{"formula": "GaAl3Mg10Ca2", "sg": "C2, no. 5", "xc": "HSE03", "remark": "doubtful: the cell and its end members may not have kept one structure", "E_mix (ref. CaMg5Ga2 and CaMg5Al2, both Immm) [meV per atom]": 9.897}
{"formula": "Ca2Mg10AlGa3", "sg": "C2", "xc": "DFT (r2SCAN)", "remark": "doubtful: the cell and its end members may not have kept one structure", "E_mix (ref. CaMg5Ga2 and CaMg5Al2, both Immm) [meV per atom]": 3.512}